ReSTe (#216), (001) facet, t_film = 5.1 Å by DFT-LDA → E_vac − EF 5.00 eV
RuNiAgAl₂ (#107), Cd_Ag center, 1/5 substitution by DFT (PBEsol) → DOS within ~0.4 eV of EF 0.387 states/eV per atom
SnGeSe2 (Pmc21), sheet, 1 layer by rev-vdW-DF2 → calculated bandgap 1.04 eV
V₂NbN₃ (#189) by PET-OMat-S (machine-learned potential) → mean atomic volume 10.3 Å³ per atom
W2SeTe3 (Pm), neutral Se vacancy (site 1 of 2), 24-atom cell by r2SCAN+D3(BJ) → DOS within ~0.4 eV of EF 0.300 states/eV per atom
WMoSi₄ (#65), (100) facet, t_film = 11.2 Å by DFT (r2SCAN) → DOS within ~0.2 eV of EF 0.356 states/eV per atom
InAlPAs (#160), (112̄0) facet, t_film = 4.1 Å by DFT (PBE) → calculated bandgap 1.95 eV
kesterite-type Cu₂ZnSnSe₄ by DFT (PBEsol) → lattice constant a 5.674 Å, c 11.30 Å [lab value: a = 5.688, c = 11.338 Å (XRD)]
LiBaB₃S₆ (#9) by DFT (PBEsol) (remark: doubtful: it includes the strain energy of another functional's geometry) → formation energy per atom -0.92 eV/atom
Ti₂Ag (#139) by DFT-LDA → calculated bandgap 0.00 eV
PbS, slab cut parallel to the (001) plane, t ≈ 15 Å, outermost Pb atoms replaced with Sn by DFT (r2SCAN) → EA 3.86 eV
Pd₁₂ZrGe₂Si₃ (#174) by PET-OMAD-S (machine-learned potential) (remark: doubtful: the cell and its end members may not have kept one structure) → ΔE_mix vs. P6̄ Pd₄GeSi and P6̄ Pd₄ZrSi 2.948 meV/atom